Q: What does PBEsol+SOC give for LiErS2 (R-3m)?
A: The magnetization M is 0.70 Bohr magnetons per atom.

Q: What does MS-PBEl give for trigonal Sr3FeSn2O9 (#164)?
A: The magnetization M is 0.13 Bohr magnetons per atom.

Q: What does r²SCAN give for a (0001) slab of Fe2Al (film thickness ~10 Å, {111}-oriented with respect to the parent cubic axes, Cr in place of the outermost Fe)?
A: The magnetization M is 1.81 Bohr magnetons per atom.

Task: estimate the WC result for Hf2CrN3 (Immm).
Answer: magnetization M 0.38 Bohr magnetons per atom

Task: estimate the PBEsol+SOC result for the (110) face of tetragonal Mg3VRh4 (#123) (4.3 Å thick film).
Answer: magnetization M 0.00 Bohr magnetons per atom

Task: estimate the mBEEF result for orthorhombic Nb3Co2RuSi3 (#38).
Answer: magnetization M 0.15 Bohr magnetons per atom

Q: What does PBEsol+SOC give for tetragonal RhCo2Ni2Al5 (#123)?
A: The magnetization M is 0.00 Bohr magnetons per atom.

Task: estimate the AM05 result for Co6NiPd (Pmm2).
Answer: magnetization M 1.32 Bohr magnetons per atom

Q: What does r²SCAN give for monoclinic Co4NiPtAl6 (#12)?
A: The magnetization M is 0.23 Bohr magnetons per atom.

Task: estimate the rev-vdW-DF2 result for tetragonal NdOI (#129).
Answer: magnetization M 1.00 Bohr magnetons per atom

Q: What does HSE give for CdI2-type CoBr2?
A: The magnetization M is 1.00 Bohr magnetons per atom.

Q: What does LDA give for a free-standing 2D crystal of hexagonal NiCl2 (#186) (1L)?
A: The magnetization M is 0.67 Bohr magnetons per atom.